Computed values

We ran DD-PBE0 on HSE06 geometries on a Sc-on-La substitution in hexagonal La2O3 [P-3m1, #164] (charge -1, spin 1/2, about Cs symmetry, nucleus: La with 7 O at 2.36 to 2.84 Å, 5.34 Å from the atom with the most spin) (remark: hardly checked against measurements for such a metal; the cell is far too small for this state; the orbital term is left out, and may be large; the isotropic part lacks core polarization) and found that its isotropic ¹³⁹La hyperfine coupling a is -10.4 MHz and its axial ¹³⁹La hyperfine coupling b (A∥ = a + 2b) is 3.72 MHz.
When F on O's site next to La on Hf's site in monoclinic HfO2 [P21/c] (charge -1, spin 1/2, on the O site with 3 Hf at a mean 2.08 Å, about C1 symmetry, nucleus: La with 6 O at 2.22 to 2.43 Å and 1 F at 2.34 Å, part of the defect, 4.23 Å from the atom with the most spin) is calculated with r2SCAN on HSE06 geometries (remark: hardly checked against measurements for such a metal; this charge is never the stable one; the isotropic part lacks core polarization), the isotropic ¹³⁹La hyperfine coupling a is -0.40 MHz and the axial ¹³⁹La hyperfine coupling b (A∥ = a + 2b) is 0.20 MHz.